DFT results

Formula & Space group & Functional & Magnetic moment per atom [μB per atom] \\
\hline
ZnCo2O4 & Fd-3m & r²SCAN & 0.00 \\
AgTe2 & P-3m1 & r2SCAN+rVV10 & 0.00 \\
NiSiO4 & P-3m1 & r2SCAN+U & 0.00 \\
Cd4BeS5 & I-4 & r²SCAN & 0.00 \\